crystal, space group, method, remark, ΔH_mix relative to MgAgSe2O6 (C2/m) and MgAgS2O6 (C2/m) [meV/atom]
MgAgSeSO6, Cm, rMS-RPBEl, doubtful: the cell and its end members may not have kept one structure, 27.16